DFT results

According to r2SCAN meta-GGA, YScIr2Ga4 (Amm2) has an energy of formation of -0.81 eV per atom.
At the r2SCAN meta-GGA level, Hf2Ni6Ga (P-3m1) shows an energy of formation of -0.42 eV per atom.
At the r2SCAN meta-GGA level, VMo5 (Cmmm) shows an energy of formation of -0.08 eV per atom.
According to r2SCAN meta-GGA, LaYIrZn (F-43m) has an energy of formation of -0.56 eV per atom.